DFT results

ScGaS3, ultrathin sheet, two layers, parallel, S over a deeper S by PET-OMat-S+D3(BJ) (machine-learned potential) -> bilayer binding energy 0.434 J/m2
TiWC (P3m1) by GGA-PBEsol -> calculated band gap 0.0 eV
ordered AlAs0.5P0.5 (P-4m2), 3 + 3 superlattice by GGA-PBE -> average volume per atom 22 Å3/atom
LiAuPdO2 (Imm2) by SevenNet-0 (machine-learned potential) -> highest phonon frequency at q = 0 for the cell used in the calculation 521.2 cm-1
ordered GaSe0.5S0.5, ultrathin sheet, two layers, turned 180°, S over Se by PBE+D3(BJ) (remark: doubtful) -> ionization energy 5.5 eV
VCrMo2N4 (P-3m1), 1 + 1 superlattice by MACE-MPA-0 (machine-learned potential) -> formation energy per atom -0.6 eV atom⁻¹
Zn4SSeTe2 (P4mm) by r²SCAN+D4 -> density of electronic states g(E) within roughly 0.4 eV on either side of the Fermi level 0.174 states/eV per atom
ScBiSe2Te, ultrathin sheet, two layers, parallel, Te over Se by PBE+D3(BJ) (remark: doubtful) -> CBM depth below vacuum 3.9 eV